Formula & Symmetry & System & Functional & Remark & Result \\
\hline
non-crystalline In-Ga oxide of metal composition In:Ga = 2:1 & - & O atom (bonded to 3 In and 1 Ga; 3.66 Å from the defect) at an O vacancy (charge +2; the missing O was bonded to 2 In and 1 Ga; nearest metals In at 2.2 Å, In at 2.2 Å, Ga at 2.9 Å, In at 3.1 Å and Ga at 3.2 Å) & DFT-r2SCAN & such values missed their lab check; a learned potential made the glass & ¹⁷O C_Q -2.79 MHz; quadrupolar asymmetry 0.71 \\
product adduct of the vapor-phase abstraction step Zn(C2H5)2 + NH2 → Zn(C2H4)(C2H5) + NH3 & - & spin-1/2 state & ωB97X-D3(BJ) & - & carbon–hydrogen distance for the bond that the reaction cleaves 3.18 Å; MBO of the C–H bond that breaks in the reaction 0.00; d(N–H) for the bond formed by the reaction 1.01 Å; N–H Mayer BO (bond made in the reaction) 0.98 \\
diamond-cubic Ge & Fd-3m & Ga on Ge's site next to S on Ge's site, at the measured lattice, charge 0, spin 1/2, about C3v symmetry, nucleus: Ga with 3 Ge at 2.43 Å and 1 S at 2.52 Å, part of the defect, 4.03 Å from the atom with the most spin & r2SCAN on HSE06 geometries & the cell is far too small for this state; sensitive to the k-mesh; the isotropic part lacks core polarization; in a test radical the isotropic part was over 25% off the all-electron value & ⁶⁹Ga isotropic hyperfine coupling 22.0 MHz; anisotropic part (A∥ − a_iso)/2 of the ⁶⁹Ga hyperfine interaction 2.00 MHz \\
m-ZrO2 & - & Ni substitutional on Zr (Ni_Zr), charge -1, spin 1/2, about C1 symmetry, nucleus: O with 2 Zr at 2.01 to 2.09 Å and 1 Ni at 2.18 Å, 2.18 Å from the atom with the most spin & DFT-HSE06 & - & smallest-magnitude principal value of the ¹⁷O hyperfine tensor -40.3 MHz; ¹⁷O A-tensor eigenvalue of intermediate magnitude -40.7 MHz; largest-magnitude principal value of the ¹⁷O hyperfine tensor -73.7 MHz; core contribution to the ¹⁷O Fermi contact term 8.36 MHz \\